Computed values

(2×1) Si(100) with H on every dimer atom, one each, etch step (*Si)2(*SiH)GeF + HF(g) → (*Si)(*SiH)GeF2 + *SiH (HF breaking the Ge-Si back bond; Ge in place of the reacting Si atom), 1.18 nm² surface cell by transition-state theory on ωB97M-V//r2SCAN+rVV10 (remark: r2SCAN+rVV10 missed its lab check on barriers) → log10(rate/s⁻¹) per free site, from the gas at 1 Torr and 25 °C -22.0, log10(rate/s⁻¹) per free site, from the gas at 1 Torr and 250 °C -11.2, log10(rate/s⁻¹) per free site, from the gas at 1 Torr and 600 °C -5.4, log10 of the surface reaction rate constant in s⁻¹ at 25 °C, from the adsorbed state -20.7, log10 of the surface reaction rate constant in s⁻¹ at 250 °C, from the adsorbed state -6.4, log10 of the surface reaction rate constant in s⁻¹ at 600 °C, from the adsorbed state 1.3
α-cristobalite SiO2(101) with 4.9 single silanols per nm², reaction O-HfBr3* + NH3 → O-HfBr2(NH2)* + HBr (co-reactant's ligand exchange; following O-H* + HfBr4 → O-HfBr3* + HBr; the grafted Hf is bonded to one O and one OH of the surface), 1.63 nm² cell by transition-state theory on rev-vdW-DF2//r2SCAN+rVV10 (remark: r2SCAN+rVV10 missed its lab check on barriers; the products lie above the transition state) → log10(rate/s⁻¹) per free site from the gas at 1 Torr, 300 °C -2.5, log10(rate/s⁻¹) per free site from the gas at 1 Torr, 400 °C -1.9, log10 of the surface reaction rate constant in s⁻¹, starting from the adsorbed state, at 100 °C -7.6, log10 of the surface reaction rate constant in s⁻¹, starting from the adsorbed state, at 200 °C -3.4, log10 of the surface reaction rate constant in s⁻¹, starting from the adsorbed state, at 300 °C -0.6, log10 of the surface reaction rate constant in s⁻¹, starting from the adsorbed state, at 400 °C 1.3